[r2SCAN+rVV10] amorphous SiO2 with one OH group to six Si (modelled as Si36O75H6), one triplet O2 molecule, at one cell's bottleneck, in a ring of 10 Si and 10 O atoms, centred 2.28 Å from the nearest atom of the undisturbed glass, closest contact O to O 2.58 Å, at the transition state (remark: the glass is a bond-switching model; the search can miss sites where the gas takes an electron or reacts): highest harmonic vibrational wavenumber of the guest in the rigid glass = 1630 cm⁻¹, 2nd highest guest harmonic frequency in the frozen-host approximation = 250 cm⁻¹, 3rd highest harmonic frequency of the guest (host atoms fixed) = 210 cm⁻¹, 4th highest harmonic frequency of the guest (host atoms fixed) = 90 cm⁻¹, 5th highest harmonic frequency of the guest (host atoms fixed) = 80 cm⁻¹
[optB88-vdW//rev-vdW-DF2] reaction Ru(EtCp)(dmpd)* + O* → Ru(CH3C(CH2)CC(CH2)CH3)(EtCp)* + OH* on Ru(10-11), dmpd: 2,4-dimethylpentadienyl (remark: this method puts whole depositions too far uphill): reaction energy E_rxn, non-interacting separate adsorbates = -2.32 eV
[r2SCAN+rVV10//rev-vdW-DF2] cyclo[CH(SiI3)CHCHCHCH]* ⟶ (Cp)* + SiI3* on CoSi2(111) with Si termination (remark: the same calculation in rev-vdW-DF2 missed its lab check): reaction barrier measured from the adsorbed reactant = 1.20 eV, transition-state energy relative to the gas-phase reactant = -0.12 eV
[DD-PBE0] an O vacancy in amorphous InGaZnO4 of low density (5.24 g/cm³), mean over samples (remark: a learned potential made the glass; not checked against measurements): (+2/0) charge transition level below the conduction band minimum, between the most stable site of each charge state = 0.49 eV
[LAK on r2SCAN geometries] Si3Ge (P-4m2) with As on 4.17% of the Si sites (1.5×10²¹ cm⁻³), ordered alloy, periodic array of neutral dopants, site beside 2 Si and 2 Ge, at the undoped r2SCAN lattice, site symmetry mm2, no spin-orbit coupling (remark: not checked against measurements; another form is close in energy, and other methods may prefer it; the sampled k-points may miss some valleys): Fermi level position above the CBM (pristine host, same electron density, compensating jellium) = 0.492 eV
[r2SCAN+rVV10] antiparallel bilayer of SnS2 on ZrS2 with its upper layer shifted 5/6 of the cell's long diagonal from AbC CbA stacking, sites lettered from the bottom, anions in capitals, strained to a common lattice, AbC AcB is at 1/3 (remark: not checked against measurements): total energy relative to the AbC AcB stacking = 48.52 meV per unit cell, interlayer distance between facing atomic planes = 3.402 angstrom, potential step (top vacuum minus bottom vacuum) = 55.1 mV
[PBEsol on HSE06 geometries] zinc-blende SiGe [F-43m], interstitial C, an ordered alloy, charge +1, spin 1/2, about C2v symmetry, nucleus: Ge with 1 C at 1.88 Å and 2 Si at 2.33 Å, 1.88 Å from the atom with the most spin (remark: sensitive to the k-mesh; rough, as it's sensitive to the k-mesh; the isotropic part lacks core polarization): isotropic ⁷³Ge hyperfine constant = 3.28 MHz, uniaxial part (A∥ − A_iso)/2 of the Ge-73 hyperfine tensor = 0.10 MHz
[ωB97M-V//ωB97X-D3(BJ)] the gas-phase ion-pair formation e⁻ + nPrOH → CH3CH2CH2O⁺ (rearranged) + H⁻ + e⁻, parent molecule: 1-propanol (remark: not checked against measurements): thermochemical reaction threshold ΔE(0 K) = 9.66 eV
[transition-state theory on rev-vdW-DF2//r2SCAN+rVV10] amorphous Si3N4 with 4.3 NH2 and 4.3 NH per nm², MoCl5 adsorbed, 1.16 nm² cell, gas at 10 Pa (remark: not checked against measurements; includes a surface proton's move; one patch of a glass that a learned potential made; the slab has a lower form): log₁₀ of the equilibrium fractional surface coverage of the undissociated molecule at 250 °C, reactions excluded = 0.0
[scalar-relativistic PBE0] isolated neutral Zn–I atom pair, collision treated classically, repulsive wall only, lowest state found, as a function of relative translational energy (remark: not checked against measurements): MTCS at 100 eV = 4.51 Å², MTCS at 300 eV = 2.88 Å², MTCS at 1000 eV = 1.62 Å², MTCS at 3000 eV = 0.848 Å²
[transition-state theory on r2SCAN+rVV10] amorphous SiO2 with 4.1 OH per nm², reaction O-H* + Hf(OtBu)4 → O-Hf(OtBu)3* + tBuOH (Hf(OtBu)4 = tetrakis(tert-butoxo)hafnium) at a full inhibitor layer of butylphosphonic acid (bound by BuPO3H2 + OH* → PC4H10O3* + H2O; 3.4 per nm²), 1.45 nm² cell, gas at 10 Pa (remark: not checked against measurements; crowded by its periodic images; from a constrained structure, not a true saddle; one patch of a glass that a learned potential made; other bonds change too; the final products' energy is unknown; the slab has a lower form; with estimated vibrations): log10(r_net / s⁻¹) per site at 150 °C, competing reactions neglected = -77.7, log10(r_net / s⁻¹) per site at 250 °C, competing reactions neglected = -64.5, log10(r_net / s⁻¹) per site at 350 °C, competing reactions neglected = -55.4
[CCSD(T)//ωB97X-D3(BJ)] gas-phase reaction e + IrF2 → IrF + F⁺ + 2e (remark: not checked against measurements): thermochemical reaction threshold ΔE(0 K) = 22.20 eV
[rev-vdW-DF2] decomposition of adsorbed COH to adsorbed OH and adsorbed atomic carbon over the Si-terminated (021) surface of C49-phase TiSi2 (lattice constants a < c < b) (remark: not checked against measurements): reaction energy E_rxn, non-interacting separate adsorbates = -1.97 eV
[r²SCAN] Ag interstitial in a-TaC, inserted into the largest voids, then relaxed, average over sites (remark: a learned potential made the glass): QTAIM charge of Ag at the equilibrium position = -0.05 e, V_Bader(Ag) at the energy minimum = 16.4 Å^3, Ag magnetic moment at the energy minimum = 0.0 μB, equilibrium distance between Ag and the closest atom = 2.23 angstrom
[r2SCAN on r2SCAN+rVV10 geometries] bare (-111) surface of monoclinic ZrO2, F atom (in F5W; bonded to W, and to Zr of the surface; F-W 2.06 Å, F-surface Zr 2.19 Å) of reacted WF6 (split into F5W (on O and Zr) and F (on Zr)), θ = 0.75 nm⁻² (remark: other products may be lower): ground-state Bader charge of F = -0.70 e, final-state Bader charge of F, including the core-hole charge = -0.01 e, extra electrons in the adsorbate's Bader volumes with the core hole relative to the ground state (overestimate of charge transfer) = 0.27
[r2SCAN + a Boltzmann size-effect model] L12 ZrIr3 [Pm-3m], (110) single crystal, transport along [001], fully diffuse surface scattering (p = 0) (remark: not checked against measurements; its bulk resistivity comes from a calculation that missed its lab check): film resistivity ρ at t = 5 nm, T = 295 K = 17.2 μΩ-cm, film resistivity ρ at t = 10 nm, T = 295 K = 13.4 μΩ-cm, film resistivity ρ at t = 20 nm, T = 295 K = 11.3 μΩ-cm